First-principles data

1. beta-Ga2O3 (C2/m), Li on Ga's site next to S on O's site, charge +1, spin 1/2, on the Ga site with 4 O at a mean 1.84 Å and the O site with 3 Ga at a mean 1.91 Å, about C1 symmetry, nucleus: S with 1 O at 1.59 Å, 1 Ga at 2.38 Å and 1 Li at 2.47 Å, part of the defect and with the most spin: r2SCAN on HSE06 geometries (remark: this charge is never the stable one) quadrupole coupling constant (QCC) eQV_zz/h for sulfur-33 44.5 MHz, Voronoi atomic spin population ρ 0.627 electrons
2. HfZrO₄ (Pc), S dopant on an O site, polar orthorhombic phase, Hf and Zr in alternate (001) planes, charge +1, spin 1/2, on the O site with 2 Hf and 1 Zr at a mean 2.11 Å, about C1 symmetry, nucleus: S with 2 Hf at 2.37 to 2.47 Å, 1 Zr at 2.50 Å and 2 O at 2.60 to 2.65 Å, part of the defect and with the most spin: PBEsol on HSE06 geometries (remark: this charge is never the stable one) quadrupole coupling constant (QCC) eQV_zz/h for sulfur-33 -30.3 MHz, Voronoi atomic spin population ρ 0.546 electrons
3. Si, substitutional S impurity, charge +1, spin 1/2, about Td symmetry, nucleus: S with 4 Si at 2.44 Å, part of the defect, 2.44 Å from the atom with the most spin: DD-PBE0 on HSE06 geometries quadrupole coupling constant (QCC) eQV_zz/h for sulfur-33 0.00 MHz, Voronoi atomic spin population ρ 0.046 electrons
4. MgO, S dopant on an O site, charge +1, spin 1/2, about D2h symmetry, nucleus: S with 6 Mg at 2.31 to 2.33 Å, part of the defect and with the most spin: PBEsol on HSE06 geometries quadrupole coupling constant (QCC) eQV_zz/h for sulfur-33 -25.9 MHz, Voronoi atomic spin population ρ 0.344 electrons
5. ZnO, S–vacancy defect pair (S_O–V_Zn), charge +1, spin 1/2, about C1 symmetry, nucleus: S with 1 O at 1.63 Å and 2 Zn at 2.42 to 2.69 Å, part of the defect and with the most spin: DFT-HSE06 quadrupole coupling constant (QCC) eQV_zz/h for sulfur-33 45.3 MHz, electric field gradient asymmetry parameter 0.75, Voronoi atomic spin population ρ 0.465 electrons, s-projected spin magnetization within the atom's PAW sphere 0.026 electrons, l = 1 component of the spin population in the atom's PAW sphere 0.300 electrons, d contribution to the site's PAW-sphere spin magnetisation 0.004 electrons
6. C (Fd-3m), S on C's site next to S on C's site, charge +1, spin 1/2, about C2h symmetry, nucleus: S with 3 C at 1.67 to 1.73 Å and 1 S at 1.70 Å, part of the defect and with the most spin, mean of 2 alike: DFT-HSE06 quadrupole coupling constant (QCC) eQV_zz/h for sulfur-33 11.3 MHz, electric field gradient asymmetry parameter 0.51, Voronoi atomic spin population ρ 0.210 electrons, s-projected spin magnetization within the atom's PAW sphere -0.001 electrons, l = 1 component of the spin population in the atom's PAW sphere 0.036 electrons, d contribution to the site's PAW-sphere spin magnetisation 0.127 electrons
7. cubic BN, S–vacancy defect pair (S_N–V_B), charge +1, spin 1/2, about Cs symmetry, nucleus: S with 3 B at 1.88 to 1.89 Å, part of the defect, 2.37 Å from the atom with the most spin: DD-PBE0 on HSE06 geometries (remark: may be spin-contaminated) quadrupole coupling constant (QCC) eQV_zz/h for sulfur-33 -14.4 MHz, Voronoi atomic spin population ρ 0.052 electrons